| formula | space group | case | method | result |
|---|---|---|---|---|
| Ti2AlC | P63/mmc | Sn migration by the vacancy mechanism, on Al's site, paired with a vacancy of Al | r2SCAN meta-GGA | magnetic moment of Sn (at the transition state) 0.01 μB; relaxation volume (at the transition state) 5.6 Å³; shortest Sn-Ti distance (at the transition state) 2.87 Å; shortest Sn-Al distance (at the transition state) 3.11 Å |
| Co | #225 | Sn solute atom at the (111) surface, vicinal (332) face without reconstruction, 11.3 Å terraces separated by close-packed B ledges (triangular microfacets), one Sn solute per 7.3 Å of ledge, replacing an outermost-layer Co atom at the centre of the terrace | DFT (PBEsol) | magnetic moment of Sn 0.1 μB |